We ran r2SCAN+rVV10 on CdC6O2N10H8 in P21/c and found that its bulk modulus B0 is 13 GPa.